DFT results

V2TiSi2C5 (P3m1, No. 156), at the lattice parameters of W2TiSi2C5 by DFT (PBEsol) => D(E) averaged from about 0.2 eV below to about 0.2 eV above EF 0.429 states/eV per atom, near-EF spin polarization 19.75 %, maximum site-projected spin moment 0.322 Bohr magnetons
Fe5Al2 (R-3m, No. 166) by r2SCAN meta-GGA => D(E) averaged from about 0.2 eV below to about 0.2 eV above EF 0.625 states/eV per atom, near-EF spin polarization -45.18 %, maximum site-projected spin moment 2.561 Bohr magnetons